{"compound": "ZrSiO4", "space_group": "I41/amd", "system": "Na on Si's site, with the pure elements as reservoirs", "method": "r²SCAN with HSE06 band edges", "remark": "not converged with the cell's size; an unsure finite-size correction; not checked against measurements", "E_form (EF at midgap) [eV]": 8.78, "defect charge state q (EF at midgap) [e]": -3}
{"compound": "indium gallium oxide (amorphous, 1 In per 2 Ga)", "system": "O vacancy (charge 0)", "method": "DFT-r2SCAN", "remark": "not checked against measurements; a learned potential made the glass; with the core hole its sign may differ; some sites may ionize in a larger cell; some sites include a lasting rearrangement of the glass", "average over 33 defect sites of the mean initial-state O 1s core-level binding-energy shift of O atoms within 4 Å of the defect, relative to the same atoms without the defect [eV]": 0.01, "initial-state O 1s binding energy shift (averaged over O atoms within 4 Å of the defect, relative to the same atoms in the defect-free structure, minimum of 33 sites) [eV]": -0.24, "initial-state ΔEB(O 1s) (mean for the defect's O neighbors within 4 Å, referenced to the same atoms in the defect-free cell, highest of 33 sites) [eV]": 0.18, "1σ scatter of initial-state O 1s core-level binding-energy shifts over 33 sites, each averaged over the O within 4 Å of the defect, with respect to the same atoms in the defect-free structure [eV]": 0.09}
{"compound": "amorphous In2O3", "system": "In atom (with a share of the trapped electrons; neighbours O at 2.09, 2.21, 2.30 and 2.38 Å; nearest metal In at 3.06 Å; 1.84 Å from the defect) at an O vacancy with one H 2.8 Å away (charge -1; as H on metal; the missing O was bonded to 4 In; the metals nearest to the vacant site are In at 1.8 Å, In at 2.1 Å, In at 2.1 Å, In at 2.6 Å and In at 3.7 Å)", "method": "LAK on r²SCAN geometries", "remark": "such values missed their lab check, which had only other elements; a learned potential made the glass; it may ionize in a larger cell; metals trap two of the electrons, and in HSE06 such forms are almost never as stable as charge +1", "¹¹⁵In C_Q [MHz]": -257, "electric field gradient asymmetry parameter": 0.55}
{"compound": "diamond cubic Si", "space_group": "Fd-3m", "system": "Ge on Si's site next to Te on Si's site, charge +1, spin 1/2, about C3v symmetry, nucleus: Te with 3 Si at 2.63 to 2.64 Å and 1 Ge at 2.73 Å, part of the defect, 2.73 Å from the atom with the most spin", "method": "DD-PBE0 on HSE06 geometries", "remark": "probably depends on the cell's size; sensitive to the k-mesh; the isotropic part lacks core polarization", "isotropic ¹²⁵Te hyperfine coupling a [MHz]": -3256, "anisotropic ¹²⁵Te hyperfine constant b (A∥ = a + 2b) [MHz]": 1.20}
{"compound": "Mg1 Se2 Zn1", "space_group": "P-4m2, no. 115", "system": "Zn-site Y, ordered alloy", "method": "DD-RSH-CAM", "remark": "the carriers may be the host's own; a further charge may be stable; this method missed its lab check", "q_max (stable charge states) [e]": 1}
{"compound": "gallium zinc oxide (amorphous, 1 Ga per 5 Zn)", "system": "O atom (bonded to 4 Zn; 2.86 Å from the defect) at an O vacancy with one H 2.6 Å away (charge -1; as H on metal; the missing O was bonded to 1 Ga and 2 Zn; the metals nearest to the vacant site are Zn at 1.4 Å, Zn at 1.5 Å, Zn at 1.8 Å, Ga at 2.5 Å and Zn at 2.9 Å)", "method": "DFT-r2SCAN", "remark": "such values missed their lab check; a learned potential made the glass; it may ionize in a larger cell; metals trap two of the electrons, and in HSE06 such forms are almost never as stable as charge +1", "¹⁷O quadrupole coupling constant (C_Q) [MHz]": -2.45, "electric field gradient asymmetry parameter": 0.58}
{"compound": "gaseous SnMe3(OiPr)", "system": "name: isopropoxotrimethyltin", "method": "G0W0@ωB97X-D3(BJ)//ωB97X-D3(BJ)", "negative of the energy of occupied level 1 relative to vacuum, counted from the highest, degenerate levels grouped [eV]": 9.3}
{"compound": "the reaction Rh(CH2CHCH2)(CO)2* → Rh(CH2CHCH)(CO)2* + H* on Rh(111) precovered with 7.9 O per nm²", "system": "1.01 nm² cell", "method": "optB88-vdW//rev-vdW-DF2", "remark": "the same calculation in rev-vdW-DF2 missed its lab check on clean surfaces' barriers; the layer rearranges into a higher form than its reference, and a lower one may exist; the barrier may be too high, as the path starts above the reactants' lowest state; the search may have missed a lower arrangement of the layer", "forward barrier Ea,fwd, referenced to the adsorbed reactant [eV]": 1.67}
{"compound": "the reaction Si3H8* + Cl* → SiH3SiH2SiH2* + HCl* on Co/Si-terminated CoSi(100) precovered with 8.5 Cl per nm²", "system": "1.17 nm² cell", "method": "RPBE//rev-vdW-DF2", "remark": "not checked against measurements; the surface itself rearranges; it may split as it lands; the layer rearranges into a higher form than its reference, and a lower one may exist", "ΔrE for separately adsorbed species [eV]": 0.59}
{"compound": "CF2 adsorbed on hydroxylated MgO(111), with 13.1 bridging OH per nm²", "system": "coverage 1.09 per nm², intact", "method": "ωB97M-V//r²SCAN+rVV10", "remark": "not checked against measurements; at best metastable, as a reacted form is lower in r2SCAN+rVV10", "E_ads (negative for stable adsorption) [eV]": -0.59}
{"compound": "SiO2/Si0.75Ge0.25(001) strained to Si", "system": "Si atom (bonded to 3 Si at 2.35 to 2.55 Å and 1 Ge at 2.47 Å; 2.1 Å from the defect's centre; 7.8 Å into the Si0.75Ge0.25 from the interface) at a Si vacancy (charge -2; 8.9 Å into the Si0.75Ge0.25 from the interface) in a stack", "method": "r²SCAN ΔSCF on HSE06 geometries", "remark": "atoms' shifts narrowly missed their lab check; one small model of the interface; the alloy is an ordered stand-in; the frozen core made Si's shifts 12% too large in test molecules", "Si 2p core-level shift relative to the same atom in the defect-free structure [eV]": -0.85}
{"compound": "molybdenum", "space_group": "Im-3m, no. 229", "system": "W_Mo + N_i defect complex, 108-site supercell, pair separation 3.55 Å, 2 common host neighbors, N coordinated by 6 Mo", "method": "DFT-r2SCAN", "nearest N–Mo separation [angstrom]": 1.94}